{"compound": "orthorhombic Pd2Sn", "space_group": "Cmc21, #36", "method": "PBEsol", "lowest optical phonon at the zone centre (negative if imaginary) [cm⁻¹]": 53.81}
{"compound": "Cd2Zn5S5Se2", "space_group": "R3m", "method": "Stillinger-Weber (force field)", "lowest optical phonon at the zone centre (negative if imaginary) [cm⁻¹]": 36.41}
{"compound": "orthorhombic Cd3Hg2S4Te", "space_group": "Imm2, #44", "method": "PET-OMat-S (machine-learned potential)", "lowest optical phonon at the zone centre (negative if imaginary) [cm⁻¹]": 16.88}
{"compound": "trigonal CdHgSSe", "space_group": "P3m1, #156", "system": "(0001) biaxial strain, ε = -2.4%", "method": "PBEsol+D3(BJ)", "lowest optical phonon at the zone centre (negative if imaginary) [cm⁻¹]": 13.06}